DFT results

DFT-r2SCAN gives SrLaAgSeTe₂ (Cmcm, No. 63) a hole mass (harmonic mean over directions) of 0.546 m_e.
DFT (LDA) gives Ga₂SbTeSe₃ (Cm, No. 8) a density of states within about 0.4 eV of the Fermi level of 0.372 states/eV per atom.
r2SCAN+rVV10 gives Ge2TeSe4S2 (C2) (-1% uniaxial strain along [010]) a lattice constant a of 6.333 Å, a lattice constant b of 10.90 Å, a lattice constant c of 6.232 Å, a density of 5.042 g/cm³, a mean distance to the nearest neighbour of 2.507 Å and a shortest distance from Se to its first shell of neighbours of 2.549 Å.
DFT-PBEsol gives Sr2Sc3InO8 (Cm) (+0.75% biaxial strain in the (100) plane) (remark: without LO-TO splitting) a highest zone-center phonon of 639 cm-1.
DFT-PBEsol gives Cu₂Al₃ (I4/mmm, No. 139) (remark: without LO-TO splitting) a highest zone-center phonon of 271 cm-1.
DFT-HSE06 predicts that AlSb₂O₄Br (P4/mmm, No. 123) has a volume of 14.4 Å³/atom.
DFT-r2SCAN gives ordered Sc₂Te₂.₅S₀.₅ (P-1, No. 2) a formation energy of -1.52 eV/atom.
DFT-r2SCAN predicts that Pt₃SSe₃Te₂ (P3m1, No. 156) (remark: doubtful: it includes the strain energy of another functional's geometry) has a formation energy of -0.39 eV/atom.
DFT (LDA) predicts that Ga₂Al₅P₄Sb₃ (R3m, No. 160) (remark: doubtful: it includes the strain energy of another functional's geometry) has a formation energy of -0.29 eV/atom.
r2SCAN+D3(BJ)-ATM gives Ag2InF5 (Immm) a volume of 14.7 Å³/atom.
DFT-HSE06 gives SrCaCdAsSb (Cmc21) (+2% uniaxial strain along [100]) a computed smallest direct gap of 1.208 eV, an energy relative to the unstrained cell of 2.751 meV/atom and a uniaxial stress, positive in tension of 1.480 GPa.
DFT-HSE06 gives tetragonal BaWO₄ a computed smallest direct gap of 6.467 eV.
SCAN gives FeIr₇ (Fm-3m, No. 225) (remark: not the ground state; doubtful) a density of states within about 0.2 eV of the Fermi level of 0.740 states/eV per atom.
DFT (LDA) predicts that Li₂HfCl₆ (R-3, No. 148) (remark: without LO-TO splitting) has a highest zone-center phonon of 342 cm-1.
MACE-MPA-0 (machine-learned potential) predicts that Co8SnGe (C2/m) has a bulk modulus of 124 GPa.
DFT-r2SCAN gives Fe₂Ni₃Pd (P4/mmm, No. 123) a density of states within about 0.2 eV of the Fermi level of 0.820 states/eV per atom, a spin polarisation near the Fermi level of -61.56 %, a shear modulus (Hill average) of 73.26 GPa, a Young's modulus (Hill average) of 195.3 GPa, an elastic constant C11 of 317.2 GPa and an elastic constant C12 of 98.73 GPa.